Q: What does DFT-PBEsol give for Br6FeMn (#146) (+3.6% equibiaxial strain in (0001))?
A: The largest spin moment on one atom is 3.576 μB.

Task: estimate the DFT-PBE result for Br3CrIn (#14).
Answer: largest spin moment on one atom 3.404 μB